DFT results

| formula | symmetry | system | theory | remark | formation energy [eV/atom] | measured |
|---|---|---|---|---|---|---|
| NbReP2 | Pmm2 | - | PET-OMAD-S (machine-learned potential) | - | -0.69 | - |
| BaSrMo2O6 | P4/mmm | - | r2SCAN meta-GGA | doubtful: it includes the strain energy of another functional's geometry | -2.65 | - |
| ZrTi2VSi2Ge2 | Pmm2 | (1+1) SL | r²SCAN+rVV10 | doubtful: it includes the strain energy of another functional's geometry | -0.43 | - |
| Pd2Cu2InSnBi2 | P3m1 | (2+2) SL | PET-MAD-S 1.6 (machine-learned potential) | - | -0.17 | - |
| AgAuYTlO4 | P-6m2 | (2+2) SL | DFT (PBEsol) | - | -1.37 | - |
| AgCuIn2S4 | I-4 | - | AM05 | - | -0.43 | - |
| K2TaNbO6 | R3m | - | DFT (PBE) | - | -2.62 | - |
| TaSnSe2S2 | Pm | (1+1) SL | PBE+D3(BJ) | - | -0.66 | - |
| CsSnClI2 | Pmmm | - | r2SCAN meta-GGA | doubtful: it includes the strain energy of another functional's geometry | -1.30 | - |
| ScInAlN3 | Cm | - | PET-OMat-S (machine-learned potential) | - | -1.02 | - |
| Hg2SiGeN4 | P3m1 | 1 + 1 superlattice | MACE-MPA-0 (machine-learned potential) | - | 0.38 | - |
| Ir2Ni2GeSi3 | Pm | - | DFT (PBE) | doubtful: it includes the strain energy of another functional's geometry | -0.51 | - |
| MoWSe2Te2 | P3m1 | 2 + 2 superlattice | optB88-vdW | doubtful: it includes the strain energy of another functional's geometry | -0.24 | - |
| Ta4MoWCo2 | P4/nmm | (2+2) SL | DFT-LDA | doubtful: it includes the strain energy of another functional's geometry | -0.07 | - |
| CoNiAsP | P-3m1 | 4 + 4 superlattice | SevenNet-0 (machine-learned potential) | - | -0.41 | - |
| rhombohedral BiAlO3 | R3c | - | r2SCAN meta-GGA | - | -2.34 | - |
| SnPbZrRuO6 | R3m | (2+2) SL | DFT-LDA | doubtful: it includes the strain energy of another functional's geometry | -2.07 | - |
| cubic Ag2O | Pn-3m | - | DFT (PBEsol) | - | -0.08 | formation enthalpy -31.05 kJ/mol (298.15 K) |
| K2AgP | Cmcm | - | PET-OMAD-S (machine-learned potential) | - | -0.34 | - |
| SiGeC6 | P-4m2 | (2+2) SL | PET-MAD-S 1.6 (machine-learned potential) | - | 0.62 | - |
| Pt2S2SeTe | Pm | - | LAK | doubtful: it includes the strain energy of another functional's geometry | -0.34 | - |
| MnSnNP | P3m1 | - | PET-OMat-S (machine-learned potential) | - | 0.08 | - |
| Sc2InN3 | P3m1 | - | DFT (PBE) | - | -1.10 | - |
| Sb2Se2Te | - | sheet | PET-MAD-S 1.6+D3(BJ) (machine-learned potential) | - | -0.18 | - |
| CsO | Immm | - | MACE-MPA-0+D3(BJ) (machine-learned potential) | - | -1.25 | formation enthalpy -497.87 kJ/mol for Cs2O2 (298.15 K) |
| Co2PdPtNi2 | P3m1 | 2 + 2 superlattice | r2SCAN meta-GGA | doubtful: it includes the strain energy of another functional's geometry | 0.04 | - |
| WN | P63/mmc | - | PET-OMat-S (machine-learned potential) | - | -0.28 | WN (δ, WC-type, P-6m2): formation enthalpy -24.5 kJ/mol, or -0.127 eV/atom (298 K) |
| CdZnSSe | R3m | - | DFT (PBEsol) | doubtful: it includes the strain energy of another functional's geometry | -0.60 | - |
| TaVCN | Pmn21 | (1+1) SL | revPBE | doubtful: it includes the strain energy of another functional's geometry | -0.59 | - |
| Ni4GaGeAl2 | P4/mmm | 1 + 1 superlattice | DFT-LDA | doubtful: it includes the strain energy of another functional's geometry | -0.48 | - |
| CsRbSe | P4/nmm | 1 + 1 superlattice | DFT (PBEsol) | - | -1.07 | - |
| Ti6AlInC2 | P4/mmm | (1+1) SL | PET-OMAD-S (machine-learned potential) | - | -0.64 | - |